Calculated properties

formula	symmetry	case	method	result
Bi6 O20 P4 Ra1	P-1, triclinic	-	r2SCAN	mean Bader charge (Ra) 1.69 e; mean Bader charge (Bi) 2.06 e; mean Bader charge (P) 3.86 e; mean Bader charge (O) -1.47 e
CuMn3Cr2(PO4)6	P1	-	HSE06	calculated least direct gap 0.97 eV
LiTiI4	P2/m	-	r2SCAN+U+rVV10	hole mass within layers 2.2 m_e; hole density of states mass 3.8 m_e; effective density of valence states at 300 K 1.9e+20 per cm³; distance to the next valence band of its spin 0.00 eV; distance to the valence top of the other spin 0.08 eV
Ga8 Rh1 Y2	P4/mmm, tetragonal	-	r2SCAN	nearest neighbours (Rh–Ga) 2.52 Å; nearest neighbours (Ga–Ga) 2.69 Å; nearest neighbours (Y–Ga) 2.98 Å
LiTa3Ir4Sb4	I-42m	121Sb Mössbauer spectrum	r2SCAN	mean isomer shift against InSb 2.83 mm/s
C6H4Cl2CuN2S	P2_1/m, monoclinic	-	r2SCAN+rVV10	mean Bader charge (Cu) 1.08 e; mean Bader charge (C) 0.16 e; mean Bader charge (N) -1.36 e; mean Bader charge (H) 0.10 e; mean Bader charge (S) 1.51 e; mean Bader charge (Cl) -0.62 e
Hf1 La2 O6 Zn1	R-3, rhombohedral	-	r2SCAN	electron mass (in the ab plane) 4.5 m_e; electron mass (along c) 2.7 m_e
TmSb	Fm-3m	-	r2SCAN+rVV10	nearest neighbours (Tm–Sb) 3.04 Å
4Hb-TaS2	P6_3/mmc, hexagonal	-	HSE06	calculated band gap 0.0 eV
Au1 Br1 Rb2	Cmcm, orthorhombic	-	r2SCAN+rVV10	calculated band gap 0.7 eV
Ca1 Mg1 Np2 O8	Cmmm, orthorhombic	-	r2SCAN+U	net magnetic moment 0.0 μB/atom
Ge1 Se1 Y1	P4/nmm, tetragonal	-	r2SCAN	reflectance (450 nm) 26 %; reflectance (550 nm) 49 %; reflectance (633 nm) 57 %; reflectance (650 nm) 58 %